Calculated properties

ωB97M-V/SMD//B3LYP-D4 predicts that Si(NHSiH₃)(OH)₂-NHSiH₃ + HO₂⁻ (O-O intact) in aqueous solution, Si-N bond cleavage (silicon nitride cluster model) (3 extra explicit H2O, [etchant] = 1 M, associative pathway) (remark: this method missed its lab check) has an electronic energy of the reactant complex relative to the isolated reactants of -74.4 kJ mol⁻¹, a ΔE‡_el (separated reactants → TS1, Si-O bond formation) of -40.1 kJ mol⁻¹, a relative electronic energy of the first intermediate (adduct, separated reactants = 0) of -70.9 kJ mol⁻¹, a ΔE(TS2, H transfer) relative to separated reactants of -18.9 kJ mol⁻¹, an electronic energy ΔE of intermediate 2 (adduct) referenced to the free reactants of -47.3 kJ mol⁻¹ and an electronic energy of TS3 (Si-N bond cleavage) relative to the separated reactants of -40.9 kJ mol⁻¹.
PBEsol on HSE06 geometries predicts that Si-site vanadium in β-N₄Si₃ (charge -1, spin 1, about Cs symmetry, nucleus: V with 4 N at 1.88 to 1.94 Å, part of the defect and with the most spin) (remark: transition-metal guests' couplings missed their lab check; the orbital term is left out, and may be large) has an A_iso(⁵¹V) of -84.0 MHz and a ⁵¹V anisotropic hyperfine coupling constant b (A∥ = A_iso + 2b) of -20.7 MHz.
DFT-PBEsol predicts that an adsorbed iridium cluster of 3 atoms on clean monoclinic ZrO₂(1̄11) (most stable structure located, not reacted with the substrate) (remark: the same calculation in r2SCAN+rVV10 missed its lab check; rests on an intact structure that is metastable against reacting with the surface) has a per-atom dissociation energy of the supported cluster into isolated adatoms of 1.65 eV, a single-atom removal energy, referenced to an isolated adatom on the surface of 2.79 eV, an E_form per atom (vs. bulk metal) of 2.93 eV and a mean adsorption energy per atom relative to free atoms (positive = exothermic) of 5.44 eV.
RPA on r²SCAN's orbitals predicts that an excess Al atom in non-crystalline Nb₂O₅ (charge state +3, averaged over cells) (remark: not checked against measurements; a learned potential made the glass; from 1 of 2 cells) has a change from r2SCAN in the barrier to migrate 10 Å from the lowest site of 0.05 eV.
harmonic transition-state theory on optB88-vdW//rev-vdW-DF2 gives hfac* + NH₃* → Hhfac* + NH₂* on Ir(100) (Hhfac: hexafluoroacetylacetone (enol), hfac: hexafluoroacetylacetonate) (remark: the same calculation in rev-vdW-DF2 missed its lab check on barriers) a log₁₀(k_−1/s⁻¹), reverse step, per site with θ = 1 for each reacting adsorbate, T = 300 °C of 4.5.
PBE0-D3(BJ)//ωB97X-D3(BJ) gives the product complex of the gas-phase protolysis Rh(MeCp)(chd) + CH3OH → Rh(CH3O)(chd) + MeCpH (singlet; MeCpH: 1-methylcyclopentadiene, chd: 1,3-cyclohexadiene) (remark: not checked against measurements) an enthalpy relative to the separated reactants at 298 K of 91.2 kJ mol⁻¹.
r²SCAN on HSE06 geometries gives Si on Hf's site next to Si on Hf's site in HfO2 [Pca21] (charge -1, spin 1/2, about C1 symmetry, nucleus: O with 1 Si at 1.65 Å and 2 Hf at 2.19 to 2.21 Å, 1.65 Å from the atom with the most spin) (remark: this charge is never the stable one; the electron may be partly the host's own) an oxygen-17 quadrupole coupling constant (QCC) of 3.12 MHz and an integrated spin magnetization in the atom's Voronoi volume of 0.071 electrons.
ωB97M-V/C-PCM//B3LYP-D4 gives the aqueous reaction HF + H16GeSi9 (SMILES [SiH2]1[SiH]2[SiH2][SiH]3[SiH2][SiH]1[SiH2][SiH]([SiH2]2)[GeH2]3) → H17FGeSi9 (SMILES F[SiH]1[SiH2][SiH]2[SiH2][SiH]([GeH3])[SiH2][SiH]([SiH2]1)[SiH2]2) (undissociated molecules at 1 mol/L in pure water, no explicit solvent) (remark: checked against only a few measurements) a free energy of reaction ΔGr (T = 25 °C) of -42.1 kJ mol⁻¹.
r²SCAN on HSE06 geometries predicts that the B_Al–Ca_Al center in AlN (charge 0, spin 1/2, about Cs symmetry, nucleus: N with 4 Al at 1.87 to 1.89 Å, 2.9 Å from the atom with the most spin, mean of 2 alike) (remark: in a test radical the isotropic part was over 25% off the all-electron value) has an isotropic hyperfine parameter A_iso of ¹⁴N of 4.68 MHz and a ¹⁴N anisotropic hyperfine constant b (A∥ = a + 2b) of 2.80 MHz.
DFT-PBEsol gives the band of the O-H stretch of OH bonded to Al and Zn (one mode per cell) at the reacting site after the step O-AlCl2* + H2O → O-AlCl(OH)* + HCl (earlier: AlCl3 monomer binds at O-H and loses Cl as HCl) on a-InGaZnO₄ terminated by OH at an areal density of 6.9 nm⁻² (1.2 nm² per periodic cell) (remark: such values missed their lab check in r2SCAN+rVV10; one small patch, and a learned potential made the glass; the product may have lower forms) a harmonic vibrational wavenumber ν̃ of 3712 1/cm.
RPBE predicts that NbC [Fm-3m] (in tension along [100], other stresses relaxed) (remark: not checked against measurements; in r2SCAN an instability sets in before the peak) has an engineering strain at the peak of the tensile stress–strain curve of 15 %.
r²SCAN+rVV10 gives the reaction Si-O + H2 → Si-H + H-O of one molecule with one Si-O bond in amorphous SiO2 of ordinary density, built by bond switching (at one 1.62 Å bond picked as typical, with the attacked Si bonded to 4 O, and the leaving O to 2 Si at an angle of 127° to the bond, in the product) (remark: the glass is a bond-switching model) a q_Bader(attacked Si) of 3.13 e, a Bader effective charge of the departing O atom of -1.45 e, a q_Bader(attacking H of the molecule) of -0.68 e and a Bader charge q(H) of the transferred atom of 0.65 e.
r²SCAN+rVV10//rev-vdW-DF2 predicts that solid Mn(C4H11NO)(acac)2 (C4H11NO has SMILES CN(C)CCO) (crystalline molecular solid, P1̄ symmetry, primitive-cell Z = 2) (remark: the same calculation in rev-vdW-DF2 missed its lab check on differences between like compounds) has a static sublimation energy without vibrational contributions of 164.0 kJ mol⁻¹ and a subl. enthalpy (298 K) of 160.4 kJ mol⁻¹.
transition-state theory on RPBE//r²SCAN+rVV10 gives the etch step CH3F(g) → CH3 (on 1 Mo) + F (on 1 Mo) (CH3F breaking its C-F bond) on bare (001) surface of β-Mo₂N (1.44 nm² slab cell) (remark: not checked against measurements; its electronic state is in doubt; r2SCAN+rVV10's magnetism here may be an artefact; the surface is metastable, as it has a lower form) a log10 of the reaction rate per free site (s⁻¹) from the gas at 1 Torr and 25 °C of -9.4, a log10 of the reaction rate per free site (s⁻¹) from the gas at 1 Torr and 250 °C of -3.9 and a log10 of the reaction rate per free site (s⁻¹) from the gas at 1 Torr and 600 °C of -0.7.
DD-r²SCAN predicts that the In_Ga–V_N center in GaN (lowest formation energy configuration for each q) (remark: not checked against measurements) has a V_rel (q = 0) of 4.2 Å³, a dE_f/dε for biaxial strain in the (001) plane, tension positive, q = 0 of 1 meV/%, a dE_f/dε for uniaxial stress ∥ [100] (ε > 0 in tension, q = 0, min. over orientations) of -7 meV/% and a dE_f/dε for uniaxial stress ∥ [100] (ε > 0 in tension, q = 0, max. over orientations) of 15 meV/%.
PBE0-D3(BJ)/SMD//B3LYP-D4 with no outer waters predicts that the aqueous conversion of [Ce(C10H12N2O8)(H2O)2] (distorted dodecahedral, singlet, ligand bound by 2 amine N and 4 carboxyl O) to [Ce(C10H12N2O8)(H2O)] (pentagonal bipyramidal, singlet, ligand bound by 2 amine N and 4 carboxyl O) (balanced by liquid water; ligand, in any protonation state: ethylenediaminetetraacetate) (remark: not checked against measurements) has a standard-state Gibbs free energy change (25 °C) of 9.0 kJ mol⁻¹.